DFT results

Task: estimate the r2SCAN ΔSCF on r2SCAN+rVV10 geometries result for a surface O atom (bonded to 2 Al, and to Si of the adsorbate; 0.2 Å above the adsorbate-free surface's top heavy atom) beside reacted SiH3(NiPr2) (split into C6H16NSi (on Al and O) and H (on Al)) on bare α-Al2O3 (0001) substrate (coverage 0.73 per nm²) (remark: its lab check passed, but had no case like this; other products may be lower).
Answer: binding energy E_b of the oxygen 1s level with respect to the vacuum level of the surface without adsorbates (calibrated to one measured line) 537.28 eV, E_B(O 1s) − E_B(substrate O 1s) 1.94 eV, initial-state O 1s chemical shift referenced to the substrate signal 1.80 eV and core-hole screening contribution to the O 1s BE shift relative to the substrate signal 0.14 eV

Task: estimate the transition-state theory on r2SCAN+rVV10 with PBEsol's prefactor result for an isolated Cu adatom on 2 ML of pseudomorphic Ru on Rh(111) (remark: not checked against measurements; the slab's magnetism may be an artefact; the added element's arrangement is assumed).
Answer: single-path hopping rate in the most favorable direction at 25 °C 2.3e+10 s⁻¹ and single-path hopping rate in the most favorable direction at 100 °C 5.6e+10 s⁻¹